HfZr$_3$N$_4$ in No. 187; BEEF-vdW; density of states within about 0.4 eV of the Fermi level: 0.280 states/eV per atom